We ran DFT (LDA) on the scandium titanium aluminum carbide Sc2TiAlC (P4/mmm, #123) and found that its DOS within ~0.2 eV of EF is 0.456 states/eV per atom.
We ran LDA (VWN) on the platinum nickel silicide PtNi2Si4 (R-3m, #166) and found that its DOS within ~0.2 eV of EF is 0.271 states/eV per atom.
We ran r²SCAN+D3(BJ) on BaCu2Al (R-3m) and found that its DOS within ~0.2 eV of EF is 0.480 states/eV per atom and its average Fermi velocity is 6.019 10⁵ m/s.
We ran DFT-PBEsol on the tantalum tungsten vanadium phosphide TaWV2P4 (Fmm2, #42) and found that its DOS within ~0.2 eV of EF is 0.406 states/eV per atom, its Hill shear modulus is 138.6 GPa, its Young's modulus (Voigt–Reuss–Hill average) is 340.9 GPa, its Poisson's ratio (Voigt–Reuss–Hill average) is 0.230, its longitudinal sound speed in the polycrystalline material is 6.692 km s⁻¹ and its aggregate shear-wave velocity VS is 3.965 km s⁻¹.
When Co6N (P-31m) is calculated with DFT-r2SCAN, the DOS within ~0.2 eV of EF is 0.795 states/eV per atom, the electron spin polarization in an energy window around EF is -59.28 % and the maximum spin magnetic moment on a single atom is 1.965 μB.
When the Ti-Mo compound Ti4Mo (C2/m, #12) is calculated with optB86b-vdW, the DOS within ~0.2 eV of EF is 1.408 states/eV per atom.
When Zn2Si (Fm-3m) is calculated with DFT (LDA), the DOS within ~0.2 eV of EF is 0.218 states/eV per atom, the average Fermi velocity is 10.21 10⁵ m/s, the Hill shear modulus is 23.24 GPa, the Young's modulus (Voigt–Reuss–Hill average) is 64.15 GPa, the elastic stiffness coefficient c11 is 110.9 GPa and the elastic stiffness coefficient c12 is 78.59 GPa.
We ran LAK on Nb2TiSiC4 (P3m1, #156) (+1.5% shear strain between [1-100] and [0001]) and found that its DOS within ~0.2 eV of EF is 0.438 states/eV per atom.
We ran DFT-r2SCAN on the Hf-Mo compound Hf4Mo (I4/m, #87) and found that its DOS within ~0.2 eV of EF is 1.129 states/eV per atom, its Hill shear modulus is 36.71 GPa, its Young's modulus (Voigt–Reuss–Hill average) is 99.33 GPa, its elastic stiffness coefficient c11 is 139.7 GPa, its elastic stiffness coefficient c12 is 107.4 GPa and its elastic stiffness coefficient c13 is 75.76 GPa.
When the Ti-Pd-Hg compound Ti4PdHg (P4/mmm, #123) (on the lattice of Zr4PdHg) is calculated with r²SCAN+rVV10, the DOS within ~0.2 eV of EF is 0.957 states/eV per atom.
When the scandium antimonide Sc3Sb (Pm-3n, #223) is calculated with DFT-PBEsol, the DOS within ~0.2 eV of EF is 1.394 states/eV per atom, the Hill shear modulus is 38.77 GPa, the Young's modulus (Voigt–Reuss–Hill average) is 98.25 GPa, the elastic stiffness coefficient c11 is 141.1 GPa, the elastic stiffness coefficient c12 is 34.86 GPa and the elastic stiffness coefficient c44 is 31.33 GPa.
When TaWSi2C4 (P3m1, #156) is calculated with rev-vdW-DF2, the DOS within ~0.2 eV of EF is 0.304 states/eV per atom.
When the titanium tantalum aluminum carbide Ti3TaAl2C2 (P3m1, #156) (on the lattice of Ti3TaIn2C2) is calculated with DFT-HSE06, the DOS within ~0.2 eV of EF is 0.259 states/eV per atom.
When the Ni-In compound Ni2In3 (P-3m1, #164) (+2% biaxial strain in the (11-20) plane) is calculated with BLYP, the DOS within ~0.2 eV of EF is 0.337 states/eV per atom.
We ran DFT-HSE06 on the copper zinc aluminum silicide Cu2Zn4AlSi (P-6m2, #187) and found that its DOS within ~0.2 eV of EF is 0.248 states/eV per atom.
We ran r²SCAN+D4 on the indium bismuth antimonide In4BiSb3 (I4mm, #107) (at 0.5 GPa) and found that its DOS within ~0.2 eV of EF is 0.302 states/eV per atom.
We ran LDA (VWN) on the Zr-Ru-Rh compound Zr2RuRh (Fm-3m, #225) and found that its DOS within ~0.2 eV of EF is 0.780 states/eV per atom and its average Fermi velocity is 4.018 10⁵ m/s.
We ran WC on the Ta-Mn-Pt compound TaMn4Pt (F-43m, #216) (remark: doubtful: the average over energy may be far from the value at the Fermi level itself, and can even change the other way) and found that its DOS within ~0.2 eV of EF is 1.345 states/eV per atom.
We ran vdW-DF3-opt1 on the La-Au-Zn-Sn compound LaAuZn2Sn (I4mm, #107) and found that its DOS within ~0.2 eV of EF is 0.412 states/eV per atom.
We ran OFR2 on the Ti-Nb-Zn compound TiNbZn2 (P4/mmm, #123) (+2% uniaxial strain along [100]) and found that its DOS within ~0.2 eV of EF is 0.652 states/eV per atom, its average Fermi velocity is 3.941 10⁵ m/s, its E(ε) − E(0) is 2.993 meV per atom and its longitudinal stress in uniaxial tension (+) or compression (−) is 2.660 GPa.
When Zr2P2O (C2/m) (-3% biaxial strain in the (100) plane, other dimensions held) is calculated with DFT-r2SCAN, the DOS within ~0.2 eV of EF is 0.145 states/eV per atom, the E(ε) − E(0) is 29.69 meV per atom and the avg. in-plane stress (+ = tension) is -9.018 GPa.
We ran DFT-r2SCAN on the Ta-Al compound TaAl5 (P4/mmm, #123) and found that its DOS within ~0.2 eV of EF is 0.543 states/eV per atom, its polarization-averaged intraband plasma energy is 7.199 eV, its intraband plasma frequency ωp (E ∥ ab) is 7.529 eV, its unscreened plasma frequency along c is 6.487 eV, its (ρλ)_avg over directions is 8.216 10⁻¹⁶ Ω m² and its (ρλ)_ab is 7.808 10⁻¹⁶ Ω m².
We ran DFT-HSE06 on TaCu (Pmmn) and found that its DOS within ~0.2 eV of EF is 0.353 states/eV per atom and its average Fermi velocity is 5.579 10⁵ m/s.
When the Ir-Rh-Ag compound Ir2RhAg (Pmm2, #25) is calculated with DFT (LDA), the DOS within ~0.2 eV of EF is 1.063 states/eV per atom and the average Fermi velocity is 3.419 10⁵ m/s.